AuBi, (110) film, about 10 Å thick, with Ag for the outermost Au by r2SCAN => density of states within about 0.2 eV of the Fermi level 0.569 states/eV per atom
V4CrCo in P4/mmm, no. 123, (110) facet, 6.1 Å thick layer by r²SCAN+rVV10 (remark: doubtful) => density of states within about 0.2 eV of the Fermi level 0.856 states/eV per atom, spin polarisation near the Fermi level 10.29 %, largest spin moment on one atom 2.657 μB
Pt4Cu5 in I4/mmm, no. 139, (100) facet, 15.8 Å thick layer by HSE06 => density of states within about 0.2 eV of the Fermi level 0.429 states/eV per atom
Al4Si in I4/m, no. 87, (100) facet, 12.5 Å thick layer by PBEsol => density of states within about 0.2 eV of the Fermi level 0.402 states/eV per atom